First-principles data

Task: estimate the r²SCAN+D3(BJ) result for a neutral Se-on-Mo antisite (next to 6 Se) in Mo2SSe3 (P3m1) (24-atom cell, from the pure elements).
Answer: formation enthalpy 5.71 eV

Q: What does DFT-LDA give for neutral antisite nickel on the tin sublattice (Ni_Sn) (site 1 of 2) in HfZrNi2Sn2 (#160) (24-atom cell, from the pure elements)?
A: The formation enthalpy is 3.43 eV.

In the lab, Sb2S3 (Pnma) shows a smallest direct gap of 1.72 eV (single crystal, optical absorption).
Task: estimate the HSE06@PBE result for Sb2S3 (C2/m).
Answer: calculated direct band gap 1.578 eV

Task: estimate the HSE result for Cd2SSe(11-20) (#156) (10.5 Å film).
Answer: calculated direct band gap 2.518 eV

Q: What does BLYP give for neutral antisite carbon on the aluminum sublattice (C_Al) (4-fold site) in rhombohedral aluminium carbide (under -1.5% of biaxial strain in the (0001) plane, 28-atom cell, C-rich) (remark: doubtful: it includes the strain energy of another functional's geometry)?
A: The formation enthalpy is 4.19 eV.

Q: What does DFT-LDA give for M'-type yttrium tantalate(0 1 0) (5.4 Å film)?
A: The EA is 3.32 eV.

Task: estimate the GGA-PBEsol result for titanium-site scandium (Sc_Ti) in B27-titanium monoboride (1 in 16).
Answer: substitution energy E_sub 1.14 eV

Task: estimate the PET-OMat-S+D3(BJ) (machine-learned potential) result for Cs5Sr2Sb3 (#139).
Answer: average volume per atom 47.8 A^3/atom

Task: estimate the PBE0@PBE result for SnSiO4(0 1 0) (#65) (12.7 Å film).
Answer: calculated direct band gap 4.367 eV

Task: estimate the r²SCAN result for a (0001)-oriented slab of TaMo4 (about 14 Å thick ({111} on the underlying cubic axes), with Nb for the outermost Mo).
Answer: N(E) within ~0.2 eV of EF 0.595 states/eV per atom

Q: What does AM05 give for lead-site magnesium (Mg_Pb) in Ga4PbSi (#160) (1 in 4) (remark: doubtful: it includes the strain energy of another functional's geometry)?
A: The substitution energy E_sub is -0.28 eV.

Q: What does r²SCAN+D3(BJ) give for a sheet of Ga2TeSe (Cm) (2 layers)?
A: The cleavage energy Ecl is 0.28 J/m^2.

Q: What does GGA-PBEsol give for alpha-LiBi(1 1 0) (7.1 Å film)?
A: The N(E) within ~0.2 eV of EF is 0.464 states/eV per atom.

Task: estimate the GGA-PBE result for the (11-20) surface of CaCN2 (R-3m) (3.7 Å film).
Answer: surface formation energy 0.49 J/m^2

Task: estimate the RPBE result for Mg2AsCl(11-20) (#160) (10.9 Å film).
Answer: EA 3.62 eV

Task: estimate the PBE+D3(BJ) result for Hf2ZrSe3Te3 (Cm).
Answer: lattice constant a 19.78 Å, lattice constant b 3.797 Å, c 6.406 Å, mass density 7.371 g cm⁻³, mean nearest-neighbour (NN) spacing 2.731 Å and β angle of the conventional unit cell 90.99 deg